DFT results

Task: estimate the DFT (r2SCAN) result for MgBeZn2S4 (P3m1, no. 156).
Answer: cell volume per atom 19.1 Å^3/atom

Task: estimate the hybrid DFT (HSE06) result for ZnGaAlSeS2Te (P1, no. 1) (remark: doubtful).
Answer: orientationally averaged effective hole mass (harmonic average) 0.784 m_0

Q: What does AM05 give for SrIn2I4 (C2/m, no. 12) (under an applied pressure of 2 GPa)?
A: The theoretical minimum direct energy gap is 2.314 eV.

Q: What does DFT-PBEsol give for MgBeCd4Se2Te4 (C2, no. 5) (+2% strain applied along the [010] axis)?
A: The lowest optical phonon frequency at Γ (imaginary shown as negative) is 34.51 cm⁻¹.

Task: estimate the r2SCAN+D3(BJ) result for CaOCl (C2/m) (remark: without LO-TO splitting).
Answer: highest phonon wavenumber at q = 0 (without LO–TO splitting) 893 cm⁻¹

Task: estimate the DFT (r2SCAN) result for delta-AuSn (P63/mmc, no. 194).
Answer: average DOS within approximately ±0.2 eV of the Fermi level 0.311 states/eV per atom, average Fermi velocity 11.87 10⁵ m/s, free-carrier plasma energy averaged over all directions 7.427 eV, free-carrier plasma energy in the ab plane 7.623 eV, c-axis unscreened plasma energy 7.017 eV and ρ × λ (directional average) 11.18 10⁻¹⁶ Ω m²

Q: What does rigid-ion Morse (force field) give for Li2CaTiO4 (I-42m) (remark: without LO-TO splitting)?
A: The highest phonon wavenumber at q = 0 (without LO–TO splitting) is 729 cm⁻¹.

Q: What does HSE06+BSE give for InAl2N3 (Imm2) (-0.5% biaxial strain in the (010) plane)?
A: The n(589 nm) with excitonic effects is 2.401.

Q: What does DFT-PBEsol give for Ca2AsP3N8 (P1, no. 1)?
A: The cell volume per atom is 12.1 Å^3/atom.

Q: What does DFT (LDA) give for TiHf2Nb3C3 (R3, no. 146) (same cell size and shape as TiTa2Nb3C3)?
A: The average DOS within approximately ±0.2 eV of the Fermi level is 0.883 states/eV per atom.

Task: estimate the DFT-PBEsol result for CaBiAsO6 (P312, no. 149).
Answer: lowest optical phonon frequency at Γ (imaginary shown as negative) 103.1 cm⁻¹, one-third of the trace of the high-frequency dielectric tensor 4.379, direction-averaged n(0) 2.093 and birefringence Δn (ne − no) -0.360

Q: What does DFT-PBEsol give for Si5C (I-4m2, no. 119) (biaxial ε∥ = +2.25%, (001) plane)?
A: The average DOS within approximately ±0.2 eV of the Fermi level is 0.055 states/eV per atom, the strain energy Es is 9.825 meV/atom and the average in-plane stress (σxx + σyy)/2 (tensile > 0) is 4.228 GPa.